Relaxed structures from a DFT study of these cases:
- interstitial B in Al3Sc (Pm-3m)
- interstitial B next to a vacancy of Sc in Al3Sc (Pm-3m)
- B on Al's site in Al3Sc (Pm-3m)

They can include metastable forms and reference structures, such as a clean host or a free molecule. Learned potentials proposed many of the starting structures, and made any amorphous part.

A periodic cell (Al162BSc54), relaxed in r2SCAN:
217
Lattice="12.2612 0 12.2612 0 12.2612 12.2612 -12.2612 0 12.2612" pbc="T T T"
B 0 0 2.044
Sc -4.084 0 4.1
Sc 4.084 0 4.1
Al -2.064 2.064 4.134
Al 2.064 2.064 4.134
Sc 0 4.084 4.1
Sc 0 0 4.259
Al -6.132 0 6.131
Al 6.132 0 6.131
Al -4.095 2.049 6.142
Al 4.095 2.049 6.142
Al -2.049 4.095 6.142
Al 2.049 4.095 6.142
Al 0 6.132 6.131
Al -2.08 0 6.179
Al 2.08 0 6.179
Al 0 2.08 6.179
Sc -4.097 0 8.188
Sc 0 0 8.17
Sc 4.097 0 8.188
Al -2.048 2.048 8.191
Al 2.048 2.048 8.191
Sc -4.09 4.09 8.181
Sc 0 4.097 8.188
Sc 4.09 4.09 8.181
Al -6.13 0 10.217
Al -2.044 0 10.225
Al 2.044 0 10.225
Al 6.13 0 10.217
Al -4.089 2.045 10.225
Al 0 2.044 10.225
Al 4.089 2.045 10.225
Al -6.13 4.089 10.217
Al -2.045 4.089 10.225
Al 2.045 4.089 10.225
Al 6.13 4.089 10.217
Al -4.089 6.13 10.217
Al 0 6.13 10.217
Al 4.089 6.13 10.217
Sc -8.178 0 12.248
Sc 8.178 0 12.248
Sc 0 8.178 12.248
Sc -4.094 0 12.266
Sc 0 0 12.267
Sc 4.094 0 12.266
Al -6.134 2.046 12.264
Al -2.045 2.045 12.265
Al 2.045 2.045 12.265
Al 6.134 2.046 12.264
Sc -8.168 4.093 12.26
Sc -4.088 4.088 12.262
Sc 0 4.094 12.266
Sc 4.088 4.088 12.262
Sc 8.168 4.093 12.26
Al -6.131 6.131 12.259
Al -2.046 6.134 12.264
Al 2.046 6.134 12.264
Al 6.131 6.131 12.259
Sc -4.093 8.168 12.26
Sc 4.093 8.168 12.26
Al -10.187 0 14.305
Al -6.15 0 14.305
Al -2.047 0 14.305
Al 2.047 0 14.305
Al 6.15 0 14.305
Al 10.187 0 14.305
Al -4.089 2.046 14.305
Al 0 2.047 14.305
Al 4.089 2.046 14.305
Al -8.197 2.051 14.305
Al 8.197 2.051 14.305
Al -10.21 4.064 14.305
Al -6.129 4.089 14.305
Al -2.046 4.089 14.305
Al 2.046 4.089 14.305
Al 6.129 4.089 14.305
Al 10.21 4.064 14.305
Al -8.172 6.132 14.305
Al -4.089 6.129 14.305
Al 0 6.15 14.305
Al 4.089 6.129 14.305
Al 8.172 6.132 14.305
Al -6.132 8.172 14.305
Al -2.051 8.197 14.305
Al 2.051 8.197 14.305
Al 6.132 8.172 14.305
Al -4.064 10.21 14.305
Al 0 10.187 14.305
Al 4.064 10.21 14.305
Sc -4.094 0 16.343
Sc 0 0 16.343
Sc 4.094 0 16.343
Al -6.134 2.046 16.346
Al -2.045 2.045 16.344
Al 2.045 2.045 16.344
Al 6.134 2.046 16.346
Sc -8.168 4.093 16.35
Sc -4.088 4.088 16.348
Sc 0 4.094 16.343
Sc 4.088 4.088 16.348
Sc 8.168 4.093 16.35
Al -10.216 6.127 16.346
Al -2.046 6.134 16.346
Al 2.046 6.134 16.346
Al 10.216 6.127 16.346
Sc -8.173 8.173 16.348
Sc -4.093 8.168 16.35
Sc 4.093 8.168 16.35
Sc 8.173 8.173 16.348
Al -6.127 10.216 16.346
Al 6.127 10.216 16.346
Al -6.131 6.131 16.35
Al 6.131 6.131 16.35
Sc 0 8.178 16.362
Al -2.064 10.197 16.395
Al 2.064 10.197 16.395
Al -2.044 0 18.385
Al 2.044 0 18.385
Al -4.089 2.045 18.385
Al 0 2.044 18.385
Al 4.089 2.045 18.385
Al -6.13 4.089 18.393
Al -2.045 4.089 18.385
Al 2.045 4.089 18.385
Al 6.13 4.089 18.393
Al -8.172 6.131 18.393
Al -4.089 6.13 18.393
Al 0 6.13 18.393
Al 4.089 6.13 18.393
Al 8.172 6.131 18.393
Al -6.131 8.172 18.393
Al -2.049 8.166 18.403
Al 2.049 8.166 18.403
Al 6.131 8.172 18.393
Al -4.095 10.213 18.403
Al 0 10.181 18.44
Al 4.095 10.213 18.403
Sc -4.097 0 20.422
Sc 0 0 20.44
Sc 4.097 0 20.422
Al -6.131 2.047 20.435
Al -2.048 2.048 20.419
Al 2.048 2.048 20.419
Al 6.131 2.047 20.435
Sc -4.09 4.09 20.429
Sc 0 4.097 20.422
Sc 4.09 4.09 20.429
Al -10.214 6.131 20.435
Al -6.131 6.131 20.435
Al -2.047 6.131 20.435
Al 2.047 6.131 20.435
Al 6.131 6.131 20.435
Al 10.214 6.131 20.435
Sc -8.171 8.171 20.429
Sc -4.09 8.171 20.442
Sc 0 8.164 20.449
Sc 4.09 8.171 20.442
Sc 8.171 8.171 20.429
Al -6.131 10.214 20.435
Al 6.131 10.214 20.435
Al -2.048 10.213 20.452
Al 2.048 10.213 20.452
Al -2.08 0 22.431
Al 2.08 0 22.431
Al 0 2.08 22.431
Al -4.095 2.049 22.468
Al 4.095 2.049 22.468
Al -2.049 4.095 22.468
Al 2.049 4.095 22.468
Al -4.089 6.131 22.478
Al 0 6.132 22.478
Al 4.089 6.131 22.478
Al -10.213 8.166 22.468
Al -6.13 8.172 22.478
Al -2.045 8.172 22.486
Al 2.045 8.172 22.486
Al 6.13 8.172 22.478
Al 10.213 8.166 22.468
Al -8.166 10.213 22.468
Al -4.089 10.216 22.486
Al 0 10.217 22.486
Al 4.089 10.216 22.486
Al 8.166 10.213 22.468
Sc 0 0 24.35
Al -2.064 2.064 24.476
Al 2.064 2.064 24.476
Sc 0 4.084 24.509
Al -2.046 6.127 24.525
Al 2.046 6.127 24.525
Sc -4.088 8.173 24.523
Sc 0 8.167 24.528
Sc 4.088 8.173 24.523
Al -10.197 10.197 24.476
Al -6.134 10.216 24.525
Al -2.045 10.216 24.526
Al 2.045 10.216 24.526
Al 6.134 10.216 24.525
Al 10.197 10.197 24.476
Al 0 2.074 26.566
Al 0 6.111 26.566
Al -2.046 8.172 26.566
Al 2.046 8.172 26.566
Al -4.089 10.215 26.566
Al 0 10.214 26.566
Al 4.089 10.215 26.566
Sc 0 8.167 28.604
Al -2.045 10.216 28.606
Al 2.045 10.216 28.606
Al -2.045 8.172 30.646
Al 2.045 8.172 30.646
Al -4.089 10.216 30.646
Al 0 10.217 30.646
Al 4.089 10.216 30.646
Sc 0 8.164 32.683
Al -2.048 10.213 32.68
Al 2.048 10.213 32.68
Al 0 10.181 34.692

A periodic cell (Al162BSc53), relaxed in r2SCAN:
216
Lattice="12.2612 0 12.2612 0 12.2612 12.2612 -12.2612 0 12.2612" pbc="T T T"
Al 0 1.992 2.063
Al -2.049 0.001 6.126
Al 2.049 0.001 6.126
Al -4.09 2.041 6.132
Al 0 2.046 6.116
Al 4.09 2.041 6.132
Al -2.044 4.084 6.127
Al 2.044 4.084 6.127
Sc 0 0.003 8.165
Al -6.129 2.041 8.172
Al -2.046 2.044 8.173
Al 2.046 2.044 8.173
Al 6.129 2.041 8.172
Sc 0 4.085 8.169
Al -2.043 6.13 8.174
Al 2.043 6.13 8.174
Sc 0 8.177 8.175
Al -6.135 0.001 10.212
Al -2.045 0.002 10.217
Al 2.045 0.002 10.217
Al 6.135 0.001 10.212
Al -4.088 2.044 10.215
Al 0 2.045 10.215
Al 4.088 2.044 10.215
Al -6.135 4.084 10.217
Al -2.045 4.086 10.216
Al 2.045 4.086 10.216
Al 6.135 4.084 10.217
Al -4.087 6.13 10.219
Al 0 6.134 10.216
Al 4.087 6.13 10.219
Al -2.034 8.185 10.228
Al 2.034 8.185 10.228
Sc -4.097 0.003 12.261
Sc 0 0.004 12.261
Sc 4.097 0.003 12.261
Al -10.198 1.992 12.261
Al -6.145 2.046 12.261
Al -2.047 2.045 12.261
Al 2.047 2.045 12.261
Al 6.145 2.046 12.261
Al 10.198 1.992 12.261
Sc -4.092 4.085 12.261
Sc 0 4.09 12.261
Sc 4.092 4.085 12.261
Al -2.046 6.134 12.261
Al 2.046 6.134 12.261
Sc -4.086 8.177 12.261
Sc 0 8.167 12.261
Sc 4.086 8.177 12.261
Al -6.135 0.001 14.31
Al -2.045 0.002 14.306
Al 2.045 0.002 14.306
Al 6.135 0.001 14.31
Al -8.201 2.028 14.305
Al -4.088 2.044 14.307
Al 0 2.045 14.308
Al 4.088 2.044 14.307
Al 8.201 2.028 14.305
Al -6.135 4.084 14.305
Al -2.045 4.086 14.306
Al 2.045 4.086 14.306
Al 6.135 4.084 14.305
Al -8.172 6.133 14.306
Al -4.087 6.13 14.304
Al 0 6.134 14.307
Al 4.087 6.13 14.304
Al 8.172 6.133 14.306
Al -6.129 8.176 14.305
Al -2.034 8.185 14.295
Al 2.034 8.185 14.295
Al 6.129 8.176 14.305
Al 0 10.274 14.253
Al -1.99 12.232 14.251
Al 1.99 12.232 14.251
Al -10.217 2.028 16.322
Al -2.046 2.044 16.349
Al 2.046 2.044 16.349
Al 10.217 2.028 16.322
Sc -8.176 4.078 16.347
Sc -4.089 4.088 16.35
Sc 4.089 4.088 16.35
Sc 8.176 4.078 16.347
Al -6.13 6.131 16.345
Al -2.043 6.13 16.348
Al 2.043 6.13 16.348
Al 6.13 6.131 16.345
Sc -8.174 8.174 16.348
Sc -4.08 8.177 16.342
Sc 0 8.177 16.347
Sc 4.08 8.177 16.342
Sc 8.174 8.174 16.348
Al -6.131 10.214 16.348
Al -2.042 10.223 16.344
Al 2.042 10.223 16.344
Al 6.131 10.214 16.348
Sc 0 0.003 16.358
Al -6.129 2.041 16.351
Al 6.129 2.041 16.351
Sc 0 4.085 16.353
Al -10.217 6.133 16.351
Al 10.217 6.133 16.351
Sc 0 12.245 16.373
Sc -4.094 12.256 16.356
Sc 4.094 12.256 16.356
Al -2.049 0.001 18.396
Al 2.049 0.001 18.396
Al -4.09 2.041 18.39
Al 0 2.046 18.406
Al 4.09 2.041 18.39
Al -6.131 4.087 18.392
Al -2.044 4.084 18.396
Al 2.044 4.084 18.396
Al 6.131 4.087 18.392
Al -8.177 6.131 18.392
Al -4.084 6.131 18.391
Al 0 6.134 18.391
Al 4.084 6.131 18.391
Al 8.177 6.131 18.392
Al -10.217 8.176 18.394
Al -6.131 8.172 18.392
Al -2.044 8.176 18.39
Al 2.044 8.176 18.39
Al 6.131 8.172 18.392
Al 10.217 8.176 18.394
Al -8.174 10.214 18.392
Al -4.087 10.214 18.392
Al 0 10.213 18.392
Al 4.087 10.214 18.392
Al 8.174 10.214 18.392
Al -6.131 12.254 18.392
Al 6.131 12.254 18.392
Sc -8.173 4.088 20.434
Sc -4.086 4.078 20.437
Sc 0 4.09 20.446
Sc 4.086 4.078 20.437
Sc 8.173 4.088 20.434
Al -6.131 6.131 20.438
Al -2.045 6.133 20.433
Al 2.045 6.133 20.433
Al 6.131 6.131 20.438
Sc -8.181 8.177 20.442
Sc -4.087 8.174 20.436
Sc 0 8.179 20.432
Sc 4.087 8.174 20.436
Sc 8.181 8.177 20.442
Al -6.131 10.214 20.436
Al -2.045 10.218 20.436
Al 2.045 10.218 20.436
Al 6.131 10.214 20.436
Sc -8.167 12.256 20.428
Sc -4.087 12.259 20.435
Sc 4.087 12.259 20.435
Sc 8.167 12.256 20.428
Al -2.044 2.028 20.462
Al 2.044 2.028 20.462
Al -4.06 2.028 22.479
Al 0 1.992 22.459
Al 4.06 2.028 22.479
Al -2.053 4.111 22.47
Al 2.053 4.111 22.47
Al -4.089 6.133 22.478
Al 0 6.146 22.47
Al 4.089 6.133 22.478
Al -6.133 8.176 22.478
Al -2.044 8.178 22.478
Al 2.044 8.178 22.478
Al 6.133 8.176 22.478
Al -8.179 10.223 22.481
Al -4.087 10.218 22.478
Al 0 10.221 22.479
Al 4.087 10.218 22.478
Al 8.179 10.223 22.481
Al -10.271 12.232 22.532
Al 10.271 12.232 22.532
B 0 1.665 24.522
Sc -4.077 4.09 24.522
Sc 0 4.121 24.522
Sc 4.077 4.09 24.522
Al -6.132 6.134 24.522
Al -2.052 6.146 24.522
Al 2.052 6.146 24.522
Al 6.132 6.134 24.522
Sc -4.09 8.179 24.522
Sc 0 8.168 24.522
Sc 4.09 8.179 24.522
Al -6.13 10.213 24.522
Al -2.044 10.221 24.522
Al 2.044 10.221 24.522
Al 6.13 10.213 24.522
Al -10.269 10.274 24.522
Al 10.269 10.274 24.522
Sc -8.15 12.245 24.522
Sc 8.15 12.245 24.522
Al -2.053 4.111 26.575
Al 2.053 4.111 26.575
Al 0 6.146 26.575
Al -2.044 8.178 26.566
Al 2.044 8.178 26.566
Al -8.179 10.223 26.564
Al -4.087 10.218 26.567
Al 0 10.221 26.566
Al 4.087 10.218 26.567
Al 8.179 10.223 26.564
Sc 0 4.09 28.599
Sc 0 8.179 28.613
Al -2.045 10.218 28.609
Al 2.045 10.218 28.609
Sc -4.087 12.259 28.61
Sc 4.087 12.259 28.61
Al 0 6.134 30.654
Al 0 10.213 30.652
Al -2.042 10.223 32.701
Al 2.042 10.223 32.701
Sc 0 12.245 32.672
Al 0 10.274 34.792

A periodic cell (Al161BSc54), relaxed in r2SCAN:
216
Lattice="12.2612 0 12.2612 0 12.2612 12.2612 -12.2612 0 12.2612" pbc="T T T"
Sc 0.001 0.084 0.084
Sc 0.001 0.084 4.003
Sc 0.001 4.003 4.003
Al -6.133 0.001 6.133
Al -2.039 0.003 6.117
Al 2.033 0.01 6.103
Al -4.08 2.044 6.126
Al -0.008 2.044 6.105
Sc -8.178 0.002 8.182
Sc -4.085 0 8.172
Sc 0.001 0.004 8.166
Sc 4.083 0.002 8.166
Sc 8.176 0 8.176
Al -6.131 2.044 8.178
Al -2.043 2.044 8.162
Al 2.04 2.044 8.163
Sc -4.085 4.088 8.172
Sc 0.001 4.083 8.166
Sc 4.083 4.085 8.166
Al -2.039 6.127 8.166
Al 2.04 6.128 8.167
Sc 0 8.174 8.174
Al -10.229 0.01 10.245
Al 2.042 -0.001 10.213
Al 6.128 0.001 10.215
Al 10.222 0.003 10.231
Al -8.168 2.044 10.227
Al -4.084 2.044 10.214
Al 0 2.044 10.212
Al 4.082 2.044 10.214
Al -6.126 4.089 10.217
Al -2.041 4.088 10.214
Al 2.042 4.088 10.213
Al 6.128 4.086 10.215
Al -4.084 6.132 10.216
Al 0.001 6.134 10.215
Al 4.085 6.133 10.216
Al -2.039 8.182 10.221
Al 2.04 8.182 10.22
Sc -8.162 0.001 12.262
Sc 8.165 0.001 12.262
Al -10.206 2.044 12.337
Al -6.121 2.044 12.257
Al -2.041 2.044 12.259
Al 2.042 2.044 12.259
Al 6.12 2.044 12.259
Al 10.19 2.044 12.266
Sc -8.162 4.086 12.262
Sc -4.082 4.089 12.259
Sc 0 4.089 12.259
Sc 4.082 4.089 12.259
Sc 8.165 4.086 12.262
Al -6.126 6.132 12.259
Al -2.041 6.135 12.26
Al 2.042 6.135 12.261
Al 6.128 6.133 12.262
Sc -4.085 8.176 12.261
Sc 0.001 8.183 12.265
Sc 4.083 8.182 12.263
Al 10.19 0.005 14.305
Al -10.206 0.076 14.305
B -11.689 2.044 14.305
Al -8.149 2.044 14.305
Al -4.081 2.044 14.305
Al 0 2.044 14.305
Al 4.08 2.044 14.305
Al 8.143 2.044 14.305
Al -10.206 4.011 14.305
Al -6.121 4.091 14.305
Al -2.041 4.089 14.305
Al 2.042 4.089 14.305
Al 6.12 4.089 14.305
Al 10.19 4.082 14.305
Al -8.168 6.121 14.305
Al -4.084 6.134 14.305
Al 0 6.136 14.305
Al 4.082 6.134 14.305
Al -6.131 8.171 14.305
Al -2.043 8.186 14.305
Al 2.04 8.186 14.305
Al -4.08 10.222 14.305
Al -0.008 10.243 14.305
Sc -8.162 0.001 16.347
Sc 8.165 0.001 16.348
Al -10.206 2.044 16.272
Al 10.19 2.044 16.344
Sc -8.162 4.086 16.347
Sc 8.165 4.086 16.348
Al -10.229 6.103 16.338
Al -2.041 6.135 16.35
Al 2.042 6.135 16.349
Al 6.128 6.133 16.348
Al 10.222 6.117 16.345
Sc -8.178 8.166 16.346
Sc -4.085 8.176 16.349
Sc 0.001 8.183 16.345
Sc 4.083 8.182 16.346
Sc 8.176 8.172 16.349
Al -6.133 10.215 16.348
Al -2.039 10.231 16.345
Al 2.033 10.245 16.338
Al -6.121 2.044 16.352
Al -2.041 2.044 16.35
Al 2.042 2.044 16.35
Al 6.12 2.044 16.35
Sc -4.082 4.089 16.35
Sc 0 4.089 16.35
Sc 4.082 4.089 16.35
Al -6.126 6.132 16.351
Al 6.135 10.217 16.351
Al 2.042 -0.001 18.396
Al -8.168 2.044 18.383
Al -4.084 2.044 18.395
Al 0 2.044 18.397
Al 4.082 2.044 18.396
Al -10.229 4.077 18.364
Al -6.126 4.089 18.393
Al -2.041 4.088 18.396
Al 2.042 4.088 18.396
Al 6.128 4.086 18.394
Al 10.222 4.084 18.378
Al -12.258 6.107 18.368
Al -8.177 6.128 18.389
Al -4.084 6.132 18.393
Al 0.001 6.134 18.395
Al 4.085 6.133 18.394
Al 8.176 6.128 18.389
Al -10.221 8.167 18.39
Al -6.132 8.172 18.392
Al -2.039 8.182 18.388
Al 2.04 8.182 18.39
Al 6.129 8.176 18.392
Al 10.222 8.166 18.388
Al -8.176 10.216 18.394
Al -4.085 10.22 18.389
Al 0.003 10.242 18.368
Al 4.084 10.22 18.389
Al 8.177 10.216 18.393
Al 6.135 12.259 18.393
Sc 0.001 0.004 20.444
Al -6.131 2.044 20.432
Al -2.043 2.044 20.447
Al 2.04 2.044 20.447
Sc -4.085 4.088 20.437
Sc 0.001 4.083 20.444
Sc 4.083 4.085 20.444
Al -6.132 6.131 20.433
Al -2.039 6.127 20.443
Al 2.04 6.128 20.443
Al 6.129 6.131 20.437
Sc -8.179 8.174 20.435
Sc -4.082 8.174 20.435
Sc 0 8.174 20.435
Sc 4.083 8.174 20.435
Sc 8.18 8.174 20.435
Al -10.221 10.22 20.443
Al -6.132 10.218 20.437
Al -2.039 10.221 20.427
Al 2.04 10.22 20.428
Al 6.129 10.218 20.433
Al 10.222 10.221 20.443
Al -4.08 2.044 22.483
Al -0.008 2.044 22.505
Al -2.039 4.084 22.493
Al 2.033 4.077 22.506
Al -4.085 6.128 22.481
Al 0.003 6.107 22.503
Al 4.084 6.128 22.482
Al -6.132 8.176 22.479
Al -2.039 8.166 22.483
Al 2.04 8.167 22.481
Al 6.129 8.172 22.479
Al -12.258 10.242 22.503
Al -8.177 10.22 22.482
Al -4.084 10.216 22.478
Al 0.001 10.215 22.476
Al 4.085 10.216 22.477
Al 8.176 10.22 22.481
Al -6.126 12.259 22.478
Al -2.041 12.26 22.475
Al -2.039 6.117 24.526
Al 2.033 6.103 24.533
Sc -4.085 8.172 24.522
Sc 0.001 8.166 24.526
Sc 4.083 8.166 24.524
Al -10.229 10.245 24.533
Al -6.126 10.217 24.52
Al -2.041 10.214 24.521
Al 2.042 10.213 24.522
Al 6.128 10.215 24.523
Al 10.222 10.231 24.526
Sc -4.082 12.259 24.521
Sc 0 12.259 24.52
Sc 4.082 12.259 24.52
Sc 0.001 4.003 24.607
Al -4.08 6.126 26.566
Al -0.008 6.105 26.566
Al -6.131 8.178 26.566
Al -2.043 8.162 26.566
Al 2.04 8.163 26.566
Al -8.168 10.227 26.566
Al -4.084 10.214 26.566
Al 0 10.212 26.566
Al 4.082 10.214 26.566
Al -6.121 12.257 26.566
Al -2.041 12.259 26.566
Al 2.042 12.259 26.566
Al 6.12 12.259 26.566
Sc 0.001 8.166 28.606
Al -2.041 10.214 28.611
Al 2.042 10.213 28.61
Sc -4.082 12.259 28.611
Sc 0 12.259 28.611
Sc 4.082 12.259 28.612
Al 0.001 10.215 30.656
Al -2.041 12.26 30.657
